DFT results

Calculations on a Ga atom (bonded to 4 O; 3.40 Å from the defect) at interstitial H (charge -1; as H on metal; nearest metals In at 1.8 Å, In at 2.0 Å, In at 3.3 Å, Zn at 3.4 Å and Ga at 3.4 Å) in InGaZnO4 (amorphous, low density, 5.53 g/cm³) with HSE06 on r²SCAN geometries (remark: such values missed their lab check; a learned potential made the glass; usually not the lowest form at this charge) yield a ⁷¹Ga quadrupolar coupling constant C_Q of -24.8 MHz.